DFT-r2SCAN gives a neutral vacant hafnium site (VHf) (next to 2 C and 4 N) in Hf₃TaC₂N₂ [Cmmm] (32-atom cell) a D(E) averaged from about 0.4 eV below to about 0.4 eV above E_F of 0.219 states/eV per atom.

DFT-PBEsol predicts that RhCo₂NiAg₂ [P1] has a ΔE_f of 0.24 eV/atom.

DFT-r2SCAN predicts that a neutral O vacancy (5-fold site) in Na4TcO5 [I4] (30-atom cell) has a D(E) averaged from about 0.4 eV below to about 0.4 eV above E_F of 0.460 states/eV per atom.

WC gives the W₅Mo₃(110) surface [P4/mmm] (6.7 Å film) (remark: doubtful) a D(E) averaged from about 0.2 eV below to about 0.2 eV above E_F of 0.980 states/eV per atom.

DFT-HSE06 gives the (100) surface of Ag7Cu2 [P-1] (4.8 Å film) a calculated VBM–CBM gap of 0.00 eV.

DFT-r2SCAN gives substitutional rhodium on the zinc site (RhZn) in hexagonal ZnS (1 in 18) a lattice parameter a of 3.810 Å, a cell parameter along the c axis of 6.254 Å, an average distance from the impurity site to the 4 nearest atoms of 2.382 Å and a per-atom volume change ΔV/V_0 of 0.375 %.

PBEsol+D3(BJ) gives CdZn₄Se₄Te [I4̄m2] a calculated VBM–CBM gap of 0.94 eV.

vdW-DF3-opt1 predicts that the (110) surface of RhPdZnGa [F-43m] (4.2 Å film) has a vacuum work function of 4.88 eV.

DFT-PBEsol predicts that the CaMg₄Pd₂(001) surface [P4₂/mnm] (4.4 Å film) has a vacuum work function of 3.40 eV.

DFT-HSE06 predicts that a neutral titanium-on-silicon antisite defect (TiSi) in TiCoSi [P4/nmm] (24-atom cell, from the pure elements) (remark: doubtful: it includes the strain energy of another functional's geometry) has an energy of formation of 3.17 eV.

SevenNet-l3i5 (machine-learned potential) gives CaRu₂GeAs [I4mm] a VRH shear modulus G of 36.00 GPa, a VRH Young's modulus of 96.70 GPa, an elastic stiffness c11 of 169.7 GPa, an elastic stiffness c12 of 82.22 GPa, an elastic stiffness c13 of 74.93 GPa and an elastic stiffness c33 of 130.6 GPa.

DFT (LDA) predicts that In substituting for Cd (site 5 of 5) in Cd5ZnSe5Te [Pmm2] (1 in 10) has a calculated energy of the lowest unoccupied state relative to the highest occupied state of 0.000 eV.

DFT-r2SCAN gives a neutral As vacancy in Ga3P2As [P63mc] (36-atom cell) (remark: doubtful: the moment doesn't fit the electron count, so bands are partly filled on this k-mesh) a calculated max. energy gap near E_F of 0.406 eV and a calculated energy of the lowest unoccupied state relative to the highest occupied state of 0.000 eV.

DFT-PBEsol gives Ga₂Al₂N₃P [Cmm2] a volume per atom of 13.0 Å3/atom.

HISS gives a (110) film of PtZnIn (about 11 Å thick, with Sn for the outermost In) a D(E) averaged from about 0.2 eV below to about 0.2 eV above E_F of 0.333 states/eV per atom.

DFT-r2SCAN gives Ca₂PtCuAl₄ [Pm] a lattice parameter a of 4.157 Å, a b-axis length of 7.162 Å, a cell parameter along the c axis of 5.647 Å, a calculated density of 4.748 g/cm^3, an average nearest-neighbor distance ⟨d_NN⟩ of 2.614 Å and an avg. distance from Ca to its 15 NNs of 3.315 Å.

MS2 predicts that CaLa₃InSnGe₄ [Pm] has a D(E) averaged from about 0.4 eV below to about 0.4 eV above E_F of 0.431 states/eV per atom.

DFT (LDA) predicts that the Tl₂PdHgCl₆(100) surface [C2/m] (10.3 Å film) has an electron affinity χ of 4.67 eV.

DFT-r2SCAN predicts that MgZn₇S₅Se₃ [P3m1] has a calculated max. energy gap near E_F of 2.105 eV and a calculated energy of the lowest unoccupied state relative to the highest occupied state of 2.105 eV.

DFT-HSE06 gives Mn2Pd3 [I4/mmm] (remark: not the ground state) a net spin moment of 1.93 μB per atom.

DFT (LDA) gives substitutional platinum on the nickel site (PtNi) in NiZrGeAs [P4/nmm] (1 in 8) (remark: doubtful) a total spin moment per cell of 1.397 Bohr magnetons.

HSE12s predicts that MgTi5N6 [C2/m] has a D(E) averaged from about 0.4 eV below to about 0.4 eV above E_F of 0.262 states/eV per atom.

HSE12s gives the Ru₂RhAl₃(101̄0) surface [P3̄m1] (18.2 Å film) a calculated VBM–CBM gap of 0.00 eV.

DFT-r2SCAN gives Ca₂CuS₃ [C2/m] a volume per atom of 21.0 Å3/atom.

HISS predicts that a neutral palladium-on-selenium antisite defect (PdSe) (next to 4 Ni) in PdNi₅Se₈ [I4̄m2] (28-atom cell) has a D(E) averaged from about 0.4 eV below to about 0.4 eV above E_F of 0.294 states/eV per atom.

DFT-HSE06 predicts that the (110) surface of VRhNiZn [P4mm] (5.7 Å film) has a vacuum work function of 4.70 eV.

DFT-r2SCAN predicts that Cd2Nb2O7 [C2/m] has a median optical transition energy E_med of 7.848 eV.

r²SCAN+rVV10 predicts that Ni substituting for P in Zn2PN3 [Cmc21] (12.5% Ni) has a total spin moment per cell of 1 Bohr magnetons and a maximum local spin moment of 0.602 Bohr magnetons.

DFT-r2SCAN predicts that substitutional gold on the zinc site (AuZn) (site 2 of 3) in α-Zn₃P₂ (1 in 24) has a lattice parameter a of 8.023 Å, a cell parameter along the c axis of 11.40 Å and a per-atom volume change ΔV/V_0 of 0.391 %.

MS2 predicts that a nanosheet of PoBiBr [P3m1] (1 layer) has a conduction-band effective mass of 0.13 m_e.

DFT-r2SCAN predicts that the (110) surface of V5Cr4Zn [P4/mmm] (8.2 Å film) has a surface formation energy of 2.89 J m-2.

DFT-PBEsol gives Ti₆ZnAs₂ [P6̄2m] an elastic stiffness c33 of 197.1 GPa, an elastic stiffness c44 of 92.90 GPa, a VRH Poisson's ratio of 0.266, a polycrystalline longitudinal elastic wave velocity v_l of 6.470 km s⁻¹, an aggregate shear-wave velocity V_S of 3.651 km s⁻¹ and a Debye temperature from elastic wave velocities of 483.5 K.